Computed values

P1 Rh4 Si3 (Pm) by DFT-r2SCAN => mean Bader charge (Rh) -0.64 e, mean Bader charge (Si) 0.87 e, mean Bader charge (P) -0.06 e
Ba3 Rh2 (R-3) by DFT-r2SCAN => mean Bader charge (Ba) 0.97 e, mean Bader charge (Rh) -1.46 e